At the HSE06 hybrid DFT level, orthorhombic SnAl2Sr3Ge (space group No. 44) (remark: without LO-TO splitting) shows an ω_max(Γ) of 396 1/cm.

According to DFT (PBEsol), monoclinic TiMoZr2Si4 (space group No. 6) (remark: without LO-TO splitting) has an ω_max(Γ) of 437 1/cm.